DFT results

Q: What does r2SCAN meta-GGA give for Ni7SiAl8 (#65) (middle pair)?
A: The d_min(Si–Si) is 4.053 angstrom.